DFT results

monoclinic La2SbSe in C2/m, #12 by r2SCAN → calculated band gap 0.00 eV
zinc-blende cadmium selenide by HSE06 → calculated band gap 1.58 eV [expt.: band gap 1.7 eV (sphalerite, 300 K, direct)]